the reaction Al(C2H5)Cl2* → AlCl2* + C2H5* on Al/Sc-terminated Al3Sc(111); rev-vdW-DF2 (remark: this method missed its lab check); activation barrier from the adsorbed reactant: 0.83 eV; energy of the transition state relative to the gas-phase reactant: -0.98 eV
a-SiO₂ (4.1 OH/nm²), TaCl5 adsorbed on a full inhibitor layer of (dimethylamino)trimethylsilane (bound by SiMe3(NMe2) + H* → SiC3H9* + C2H7N; 2.8 per nm²), less one molecule per cell,, surface cell area 1.45 nm²; ωB97M-V//r²SCAN+rVV10 (remark: not checked against measurements; one patch of a glass that a learned potential made; the slab has a lower form); molecular adsorption energy (negative if bound): -0.97 eV